First-principles data

Compound; Functional; Remark; Energy of substitutional Cd relative to the lowest-energy Cd configuration there [eV]; Energy of the Cd–vacancy pair on the Cu lattice sites above the Cd ground-state configuration there [eV]; Energy of the Cd interstitial/interstitialcy relative to the lowest-energy Cd configuration there [eV]
cadmium grain boundary diffusion in fcc copper at the Σ9 (221)[11̄0] symmetric tilt GB; r2SCAN meta-GGA; this method missed its lab check; 0.07; 0.00; 0.91